Calculated properties

gas-phase reaction Hf(CH3)2Cp2 + Si(OH)(OSiH3)3 → Hf(CH3)2Cp(OH) + Si(OSiH3)3(cyclo[CHCHCHCHCH]), second reactant: a molecular model of a lone silanol; surface modeled: silica by ωB97X-D3(BJ) -> r(Hf–O) for the bond formed in the first product 1.93 Å, MBO(Hf–O) for the new bond in the first product 1.07, Hirshfeld partial charge on the Hf atom of the first product 0.66 e, Si-C distance (new bond, second product) 1.87 Å, Si–C Mayer bond order in the second product (new bond) 0.98, Hirshfeld partial charge on Si at the reaction center of the second product 0.56 e